Formula  Space group  Functional  Frequency shift per unit pressure of the highest Gamma-point phonon [cm⁻¹ per GPa]  Mode Grüneisen parameter of the highest-frequency zone-center phonon  Pressure slope dν/dP of the highest-wavenumber Raman band [cm⁻¹ per GPa]  Minimum Grüneisen parameter of zone-center modes above 50 cm⁻¹  Hydrostatic bulk modulus [GPa]  Highest zone-centre vibrational wavenumber excluding the longitudinal-optical (LO) shift [cm-1]
KLiSe  P4/nmm  r²SCAN  10.94  0.77  16.17  0.69  26  372